Simulation summary

crystal & case & method & remark & lowest eigenvalue of ε(0) & second-largest eigenvalue of the total (electronic + ionic) dielectric tensor & maximum principal static relative permittivity \\
\hline
perovskite polymorph of KNbO3 & (001) film at +3% biaxial strain, space group Amm2, pseudocubic axes a ≤ b, single domain at 0 K and fixed strain & r²SCAN+rVV10 with PBEsol's Born charges and ε∞ & this method missed its lab check; the cell is polar, so this may be a frozen ferroelectric's response & 12.8 & 19.5 & 58.9 \\
TiO2 in its rutile form & (101) film clamped to the lattice of SnO2, space group Pc, the ideal rutile cell's axes, single domain at 0 K and fixed strain & r²SCAN+rVV10 with PBEsol's Born charges and ε∞ & this method missed its lab check; the cell is polar, so this may be a frozen ferroelectric's response; undoped rutile TiO2 comes out much too soft & 45.7 & 54.8 & 183 \\